Simulation summary

| Compound | System | Theory | Remark | Result |
|---|---|---|---|---|
| non-defect O atom near the interface of a-In2O3 with an a-HfO2 overlayer | 1.7 Å into the amorphous HfO2 from interface 2, total charge +1, reaction: O-H → H on another O, sought towards the channel's middle | r2SCAN | one path at one site in one model; the products have a lower arrangement; not checked against measurements | reverse energy barrier 0.04 eV; reaction energy 0.08 eV |
| O vacancy near the amorphous SiO2/amorphous InGaZnO4 interface | 6.4 Å into the amorphous InGaZnO4 from interface 1, total charge 0, reaction: the O vacancy + H2 → 2 H on its cations | RPBE | one path at one site in one model; may include a change elsewhere in the stack; not checked against measurements | reverse energy barrier 0.95 eV |
| near-interface Ga dangling bond with three N back-bonds at SiO2 on both polar faces of GaN | 0.7 Å into the GaN from interface 1, the Ga face, (0001), of GaN against SiO2, total charge 0, reaction: among the atoms of Ga• + HCl, a step that breaks O-H and forms Ga-Cl | r2SCAN+rVV10 | one path at one site in one model; a more direct path may be much lower; a doubtful saddle; no saddle lies above both ends; the products have a lower arrangement; not checked against measurements | reverse energy barrier 0.00 eV |
| a regular In-O bond near the interface of amorphous Al2O3 on amorphous InGaZnO4 | 3.3 Å into the amorphous InGaZnO4 from interface 2, total charge 0, reaction: In-O + HF → In-F + H-O | HISS | one path at one site in one model; a higher saddle may be missing; more than one step, with one saddle converged; no saddle lies above both ends; not checked against measurements | reverse energy barrier 0.84 eV |
| SiO2 on Si(110) | Si dangling bond (backed by three Si, a centre of the Pb family) near the interface, 0.7 Å into the Si from interface 2, total charge 0, reaction: Si• + HF → Si-F + H | HSE06 | one path at one site in one model; the released atom ends up bonded, not free; an end point may not be fully relaxed; more than one step, with one saddle converged; not checked against measurements | reverse energy barrier 1.01 eV |
| Si(100)-2×1 with the dangling bond of every dimer atom saturated by one F | etch step (*Si)CF3 → *SiF + CF2(g) (CF2 leaving; once the site has reacted with 2 F2; C in place of the reacting Si atom), simulation cell of 1.18 nm² | RPBE//r2SCAN+rVV10 | r2SCAN+rVV10 missed its lab check on barriers; a lower path may exist; may include the relief of strain in an etched pit; other bonds change too; the saddle covers only part of the step | Ea,rev (from an intermediate) 1.23 eV |
| 2Ga+1Al-backed N dangling-bond trap near SiO2 on polar-face Al0.25Ga0.75N | 0.8 Å into the Al0.25Ga0.75N from interface 2, the N face, (000-1), of Al0.25Ga0.75N against SiO2, total charge 0, reaction: N• + H2 → N-H + H | HSE06 | one path at one site in one model; not checked against measurements | reverse energy barrier 0.76 eV |
| hydroxylated (0001) surface of α-quartz SiO2 with 9.7 geminal silanol groups nm⁻² | etch step (*O)2SiF2 + HCl(g) → (*O)SiClF2 + *OH (HCl breaking the Si-O back bond), surface area of 1.44 nm² per cell | rev-vdW-DF2//r2SCAN+rVV10 | r2SCAN+rVV10 missed its lab check on barriers; a higher saddle may lie on the way; the saddle covers only a later part of the step; the saddle covers only part of the step | reverse activation barrier, Ea,rev 0.41 eV |
| regular Si-Si bond near the Si4O5N2/Si(001) interface | 0.1 Å into the amorphous Si4O5N2 from interface 2, total charge 0, reaction: Si-Si + HF → Si-F + H-Si | HSE06 | one path at one site in one model; not checked against measurements | reverse energy barrier 1.13 eV |
| an O vacancy near the interface of Al2O3 on GaN(0001) | 1.1 Å into the amorphous Al2O3 from interface 2, the N face, (000-1), of GaN against Al2O3, total charge 0, reaction: among the atoms of the O vacancy + H2, a step that breaks O-Al, Al-O, Al-Al, Al-H and O-H and forms Al-O, Al-H, Al-H, Al-O, Al-H, Al-O and Al-H | HSE06 | one path at one site in one model; a more direct path may be much lower; not checked against measurements | reverse energy barrier 2.33 eV |
| AlN(0001), with three F for every four top Al atoms | etch step *AlF + HF(g) → *AlF-F + H (on 1 N) (HF splitting its H-F bond), initial N–Al bond lengths of 1.91, 1.91, 1.91 and 1.91 Å for one N at the site, 1.00 nm² cell | RPBE//r2SCAN+rVV10 | not checked against measurements; a higher saddle may lie on the way; the polar slab has an unscreened field; the saddle covers only a later part of the step; the saddle covers only part of the step | reverse activation barrier 0.78 eV |
| Ge dangling bond with three Ge back-bonds in the near-interface region of Ge(001) covered by Al2O3 | 0.7 Å into the Ge from interface 1, the upper (001) face of Ge against Al2O3, total charge +1, reaction: among the atoms of Ge-H + H in a bond of the channel, a step that breaks Ge-Ge, Ge-H, Ge-O and Ge-H and forms Ge-Ge, Ge-O and O-H | r2SCAN | one path at one site in one model; a more direct path may be much lower; more than one step, with one saddle converged; not checked against measurements | reverse energy barrier 1.73 eV |
| •N≡Ga3 center near the interface of Si3N4 on GaN(1-100) | 1.0 Å into the GaN from interface 2, total charge 0, reaction: N• + H2 → N-H + H | HISS | one path at one site in one model; a doubtful saddle; no saddle lies above both ends; more than one step, with one saddle converged; not checked against measurements | reverse energy barrier 1.14 eV |
| otherwise H-covered Ge(001)-2×1 | reaction SiH3* + H* → SiH2* + H2(g) (elimination from an adsorbed fragment; the group's H leaves with the other site's H) at neighbouring atoms of two dimers in one row (Ge-SiH3 and Ge-H), 2.56 nm² cell | RPBE//r2SCAN+rVV10 | not checked against measurements; may be too high, as the path was followed without spin; the path's product lies well above the lowest | backward barrier from the adsorbed products 0.33 eV |
| near-interface trivalent silicon (two Si back bonds, one O back bond), HfO2/SiO2 bilayer on Si(001) | 0.6 Å into the Si from interface 1, the upper (001) face of Si against SiO2, total charge 0, reaction: Si-H + HCl → Si-Cl + H2 | HSE06 | one path at one site in one model; the products have a lower arrangement; not checked against measurements | reverse energy barrier 1.81 eV; reaction energy 0.78 eV |
| regular O atom near the interface of amorphous Al2O3 on ZnO(11-20) | 0.8 Å into the amorphous Al2O3 from interface 2, total charge +1, reaction: O-H → H on another O, sought towards the channel's middle | r2SCAN | one path at one site in one model; the products have a lower arrangement; not checked against measurements | reverse energy barrier 1.00 eV; reaction energy 0.12 eV |